Simulation summary

Crystal, System, Theory, Remark, Result
"Si(100)-(2×1) with every dimer capped by one OH and one H, the OH groups aligned on one side of the row", "Br atom (bonded to Ti; one of 4 alike) of intact adsorbed TiBr4, coverage 0.85 per nm²", r2SCAN ΔSCF on r2SCAN+rVV10 geometries, "not checked against measurements; the surface is metastable, as it has a lower form; less sure, as electrons probably drifted into a level that the hole pulls down", Br 3d5/2 XPS chemical shift referenced to the Br atom bonded to Ti in the free TiBr4 molecule -2.27 eV; final-state term of ΔBE(Br 3d5/2) vs. gas-phase TiBr4 (reference Br bonded to Ti) -1.33 eV
hafnon (hafnium silicate), "substitutional Al on the Si site next to substitutional Al on the Si site (Al_{Si}–Al_{Si}), charge -1, spin 1/2, about Cs symmetry, nucleus: O with 1 Si at 1.63 Å and 2 Hf at 2.11 to 2.30 Å, 2.79 Å from the atom with the most spin, mean of 2 alike", DFT-HSE06, this charge is never the stable one, ¹⁷O HFC principal value Aii (lowest in magnitude) 0.43 MHz; ¹⁷O A-tensor eigenvalue of intermediate magnitude 0.56 MHz; largest-magnitude principal value of the ¹⁷O hyperfine tensor -15.2 MHz; core contribution to the ¹⁷O Fermi contact term 4.13 MHz